Simulation summary

Task: estimate the DFT-PBE result for the (1 1 1) surface of cubic Co in Fd-3m (5.6 Å thick layer).
Answer: total magnetic moment per atom 1.76 μB/atom